Calculated properties

An In atom (bonded to 5 O; 3.02 Å from the defect) at an O vacancy (charge 0; the missing O was bonded to 2 In, 1 Ga and 1 Zn; nearest metals Zn at 1.5 Å, In at 1.9 Å, Ga at 2.1 Å, In at 3.0 Å and Ga at 3.6 Å) in a-InGaZnO4 model prepared by cooling at 3 K/ps was studied in r²SCAN (remark: not checked against measurements; a learned potential made the glass; includes a lasting rearrangement of the glass; with the core hole its sign may differ), where its initial-state In 1s binding-energy shift (relative to its element's mean in the defect-free film) equals 0.20 eV and its initial-state In 1s binding-energy shift (relative to the same atom without the defect) equals 0.20 eV.

An In atom (bonded to 5 O; 2.98 Å from the defect) at an O vacancy holding one H (charge -1; as H on metal; the missing O was bonded to 3 In and 1 Ga; nearest metals Ga at 1.3 Å, In at 1.7 Å, In at 2.6 Å, In at 2.6 Å and In at 3.7 Å) in amorphous In-Ga oxide (In:Ga = 3:1) was studied in r²SCAN (remark: not checked against measurements; a learned potential made the glass; metals trap two of the electrons, and in HSE06 such forms are almost never as stable as charge +1; without the cell's charged background, about 0.2 eV higher per unit of positive charge; with the core hole its sign may differ), where its initial-state In 1s binding-energy shift (relative to its element's mean in the defect-free film) equals -0.24 eV and its initial-state In 1s binding-energy shift (relative to the same atom without the defect) equals -0.21 eV.

Within r²SCAN, an In atom (bonded to 6 O; to 7 O without the defect; 2.60 Å from the defect) at an O vacancy (charge 0; the missing O was bonded to 4 In; nearest metals In at 1.7 Å, In at 2.3 Å, In at 2.6 Å, In at 2.7 Å and Ga at 3.4 Å) in amorphous In-Ga-Zn oxide (In:Ga:Zn = 10:1:1) (remark: not checked against measurements; a learned potential made the glass; it may ionize in a larger cell; with the core hole its sign may differ) is found to have an initial-state In 1s binding-energy shift (relative to its element's mean in the defect-free film) of 0.08 eV and an initial-state In 1s binding-energy shift (relative to the same atom without the defect) of 0.03 eV.

Within r²SCAN, an In atom (bonded to 5 O; 2.63 Å from the defect) at interstitial H (charge +1; as a hydroxyl; nearest metals Zn at 2.5 Å, In at 2.6 Å, Ga at 2.6 Å, In at 2.7 Å and In at 3.0 Å) in amorphous In-Ga-Zn oxide (In:Ga:Zn = 4:1:1) (remark: not checked against measurements; a learned potential made the glass; without the cell's charged background, about 0.2 eV higher per unit of positive charge; with the core hole its sign may differ) is found to have an initial-state In 1s binding-energy shift (relative to its element's mean in the defect-free film) of -0.05 eV and an initial-state In 1s binding-energy shift (relative to the same atom without the defect) of -0.01 eV.

An In atom (bonded to 5 O; 2.70 Å from the defect) at an O vacancy (charge 0; the missing O was bonded to 3 In and 1 Zn; nearest metals In at 1.7 Å, In at 1.9 Å, Zn at 2.2 Å, In at 2.7 Å and In at 3.5 Å) in amorphous 5:1:3 indium-gallium-zinc oxide was studied in r²SCAN (remark: not checked against measurements; a learned potential made the glass; with the core hole its sign may differ), where its initial-state In 1s binding-energy shift (relative to its element's mean in the defect-free film) equals 0.17 eV and its initial-state In 1s binding-energy shift (relative to the same atom without the defect) equals -0.06 eV.

An In atom (bonded to 5 O; 2.96 Å from the defect) at an O vacancy (charge 0; the missing O was bonded to 3 In; nearest metals In at 1.3 Å, In at 2.2 Å, In at 3.0 Å, Zn at 3.3 Å and In at 3.3 Å) in amorphous 5:1:6 indium-gallium-zinc oxide was studied in r²SCAN (remark: not checked against measurements; a learned potential made the glass; includes a lasting rearrangement of the glass; with the core hole its sign may differ), where its initial-state In 1s binding-energy shift (relative to its element's mean in the defect-free film) equals 0.01 eV and its initial-state In 1s binding-energy shift (relative to the same atom without the defect) equals -0.18 eV.

Within r²SCAN, an In atom (bonded to 5 O; to 4 O without the defect; 3.88 Å from the defect) at interstitial H (charge -1; as H on metal; nearest metals In at 1.8 Å, Zn at 1.9 Å, Zn at 1.9 Å, Zn at 2.3 Å and Ga at 3.2 Å) in amorphous 2:1:1 indium-gallium-zinc oxide (remark: not checked against measurements; a learned potential made the glass; usually not the lowest form at this charge; without the cell's charged background, about 0.2 eV higher per unit of positive charge; with the core hole its sign may differ) is found to have an initial-state In 1s binding-energy shift (relative to its element's mean in the defect-free film) of -0.18 eV and an initial-state In 1s binding-energy shift (relative to the same atom without the defect) of -0.09 eV.

An In atom (bonded to 4 O; to 5 O without the defect; 2.49 Å from the defect) at an O vacancy holding two H (charge +2; as one H on metal and a hydroxyl; the missing O was bonded to 3 In and 1 Ga; nearest metals Ga at 1.8 Å, In at 2.3 Å, In at 2.5 Å, In at 2.5 Å and Ga at 3.6 Å) in amorphous 2:1:2 indium-gallium-zinc oxide was studied in r²SCAN (remark: not checked against measurements; a learned potential made the glass; without the cell's charged background, about 0.2 eV higher per unit of positive charge; with the core hole its sign may differ), where its initial-state In 1s binding-energy shift (relative to its element's mean in the defect-free film) equals 0.46 eV and its initial-state In 1s binding-energy shift (relative to the same atom without the defect) equals 0.38 eV.

An In atom (neighbours O at 2.11, 2.11, 2.13, 2.13 and 2.28 Å; nearest metal Zn at 3.02 Å) in amorphous In-Ga-Zn oxide (In:Ga:Zn = 3:1:2) (defect-free, quenched sample 4) was studied in r²SCAN (remark: not checked against measurements; a learned potential made the glass), where its initial-state In 1s binding-energy shift (relative to its element's mean in the defect-free film) equals 0.30 eV.

Within r²SCAN, an In atom (bonded to 6 O; 2.69 Å from the defect) at interstitial H (charge -1; as a hydroxyl; nearest metals In at 2.6 Å, In at 2.7 Å, In at 2.8 Å, In at 2.9 Å and In at 3.0 Å) in In2O3 in the amorphous state (remark: not checked against measurements; a learned potential made the glass; metals trap two of the electrons, and in HSE06 such forms are almost never as stable as charge +1; includes a lasting rearrangement of the glass; without the cell's charged background, about 0.2 eV higher per unit of positive charge; with the core hole its sign may differ) is found to have an initial-state In 1s binding-energy shift (relative to its element's mean in the defect-free film) of -0.43 eV and an initial-state In 1s binding-energy shift (relative to the same atom without the defect) of -0.32 eV.

An In atom (with a share of the trapped electrons; neighbours O at 2.09, 2.20 and 2.33 Å; nearest metal In at 3.11 Å; 2.05 Å from the defect) at an O vacancy holding one H (charge -1; as H on metal; the missing O was bonded to 3 In; nearest metals In at 2.0 Å, In at 2.0 Å, In at 2.2 Å, In at 3.3 Å and In at 3.8 Å) in amorphous indium-zinc oxide (2:1 In:Zn) was studied in r²SCAN (remark: not checked against measurements; a learned potential made the glass; the structure isn't a minimum in HSE06; it may ionize in a larger cell; metals trap two of the electrons, and in HSE06 such forms are almost never as stable as charge +1; includes a lasting rearrangement of the glass; without the cell's charged background, about 0.2 eV higher per unit of positive charge; with the core hole its sign may differ), where its initial-state In 1s binding-energy shift (relative to its element's mean in the defect-free film) equals 0.32 eV and its initial-state In 1s binding-energy shift (relative to the same atom without the defect) equals 0.69 eV.

An In atom (bonded to 6 O; 2.58 Å from the defect) at interstitial H (charge -1; as a hydroxyl; nearest metals In at 2.6 Å, In at 2.6 Å, In at 3.2 Å, Ga at 3.3 Å and Zn at 3.7 Å) in amorphous 3:1:1 indium-gallium-zinc oxide was studied in r²SCAN (remark: not checked against measurements; a learned potential made the glass; metals trap two of the electrons, and in HSE06 such forms are almost never as stable as charge +1; without the cell's charged background, about 0.2 eV higher per unit of positive charge; with the core hole its sign may differ), where its initial-state In 1s binding-energy shift (relative to its element's mean in the defect-free film) equals 0.34 eV and its initial-state In 1s binding-energy shift (relative to the same atom without the defect) equals 0.30 eV.